First-principles data

With OFR2, we obtain for Hf4AsGaN2 in P-6m2 (on the lattice of Hf4AuGaN2) a mean density of states in a window of roughly ±0.2 eV centred on E$_{F}$ of 0.364 states/eV per atom.
With MACE-MPA-0+D3(BJ) (machine-learned potential), we obtain for trigonal Ba$_{3}$P$_{2}$O$_{2}$Te$_{6}$ in P$\bar{3}$m1, trigonal (remark: without LO-TO splitting) a highest Γ-point phonon frequency of 1002 cm-1.
With PET-OMAD-S (machine-learned potential), we obtain for rhombohedral V$_{3}$W$_{2}$ in R$\bar{3}$m, rhombohedral an elastic constant C$_{44}$ of 59.09 GPa, a ν (Hill average) of 0.394, a longitudinal sound velocity v$_{l}$ (polycrystalline) of 4.773 km/s, a shear sound speed (polycrystalline) of 1.997 km/s and a Debye temperature (elastic) of 278.8 K.
Calculations on rhombohedral magnesium telluride in R$\bar{3}$m, rhombohedral (biaxially strained by +0.5% in the (0001) plane) with PBEsol on HSE06 bands + spin-orbit coupling yield a directionally averaged electron mobility at 300 K of 100.3 cm2/V·s, a mean electron mobility in the plane of strain at 300 K of 117.7 cm2/V·s, an out-of-plane component of the electron mobility μ$_{n}$ under in-plane strain (300 K) of 65.40 cm2/V·s, a μ$_{h}$ (300 K, directional average) of 67.56 cm2/V·s, a 300 K average hole mobility in the plane of the applied strain of 36.61 cm2/V·s and a μ$_{h}$ (300 K, perpendicular to the strained plane) of 129.4 cm2/V·s.
With HSE06, we obtain for tetragonal Ba$_{2}$MgTe$_{2}$I$_{2}$ in I4/mmm, tetragonal a calculated minimum direct band gap of 2.153 eV.
Calculations on tetragonal ordered Mg$_{0.5}$Hg$_{0.25}$Zn$_{0.25}$Se in I$\bar{4}$2m, tetragonal with HISS+SOC yield a lowest zone-centre optic mode frequency (negative when imaginary) of 47.24 cm-1.
Calculations on triclinic ordered CdSi$_{0.5}$Ge$_{0.5}$P$_{0.5}$As$_{1.5}$ in P1, triclinic with r2SCAN (remark: without LO-TO splitting) yield a highest Γ-point phonon frequency of 439 cm-1.
With MACE-MPA-0 (machine-learned potential), we obtain for MnIr5 in Cmmm a Voigt–Reuss–Hill shear modulus of 195.8 GPa, a Young's modulus (Voigt–Reuss–Hill average) of 489.4 GPa, a ν (Hill average) of 0.249, a longitudinal sound velocity v$_{l}$ (polycrystalline) of 5.435 km/s, a shear sound speed (polycrystalline) of 3.141 km/s and a Debye temperature (elastic) of 429.1 K.
With r2SCAN, we obtain for tetragonal Pb$_{2}$CdSnTe$_{4}$ in P4mm, tetragonal a lattice parameter a of 4.534 Å, a cell length c of 12.71 Å, a D$_{calc}$ of 7.351 g/cm3 and an average distance from each atom to its closest neighbor of 3.086 Å.
Calculations on trigonal ordered Cd$_{0.75}$Hg$_{0.25}$S$_{0.5}$Te$_{0.5}$ in P3m1, trigonal (ε_[0001] = -1%, uniaxial) with N12 yield a strain energy of 0.694 meV atom⁻¹ and a uniaxial normal stress (compression negative) of -0.612 GPa.
With MACE-MPA-0+D3(BJ) (machine-learned potential), we obtain for RbNbS2 in P-6m2 a bulk modulus B of 91 GPa.
With r2SCAN, we obtain for Zn2PBr in I-42d (-1% uniaxial strain along [001]) a strain energy of 0.324 meV atom⁻¹ and a uniaxial normal stress (compression negative) of -0.440 GPa.